DFT results

reaction Ru(C2H5)Cp(CO)2* → Ru(C2H4)Cp(CO)2* + H* on Ru(0001) precovered with 7.5 H per nm², periodic surface cell of 1.59 square nanometres | rev-vdW-DF2 (remark: this method missed its lab check on clean surfaces' barriers) | ETS − EIS, with the adsorbed reactant as initial state: 0.71 eV | apparent activation energy relative to the gas-phase reactant: -1.89 eV | ETS(covered) − ETS(clean), both relative to the gas phase: 0.22 eV
the reaction CH2C(O)O* → CH2* + CO2* on Mo(111) | optB88-vdW//rev-vdW-DF2 (remark: the same calculation in rev-vdW-DF2 missed its lab check) | ETS − EIS, with the adsorbed reactant as initial state: 1.24 eV
the reaction cyclo[C(CF3)CHC(CF3)OSiO]* → SiOC(CF3)(CHC(CF3)(O))* on Rh(211) | optB88-vdW//rev-vdW-DF2 (remark: the same calculation in rev-vdW-DF2 missed its lab check) | ETS − EIS, with the adsorbed reactant as initial state: 0.54 eV